Simulation summary

We ran DFT-HSE06 on a defect pair of Ge at the Si position and an O self-interstitial in quartz (SiO2) [P3221, #154] (q = +1, S = 1/2, approximately C1 symmetry) and found that its total germanium spin population is 0.00 electrons, its total oxygen spin population is 1.00 electrons and its total silicon spin population is 0.00 electrons.
We ran DD-PBE0 on HSE06 geometries on an oxygen divacancy in hexagonal GeO2 (q = +1, S = 1/2, approximately C1 symmetry) (remark: this charge is never the stable one) and found that its total germanium spin population is 0.71 electrons and its total oxygen spin population is 0.29 electrons.
We ran PBEsol on HSE06 geometries on an interstitial H atom in zinc-blende Si0.5Ge0.5 (ordered alloy phase, charge state q = 0, electron spin 1/2, C_3v-like geometry) (remark: this charge is never the stable one; probably depends on the cell's size; sensitive to the k-mesh) and found that its total germanium spin population is 0.52 electrons, its total hydrogen spin population is 0.01 electrons and its total silicon spin population is 0.47 electrons.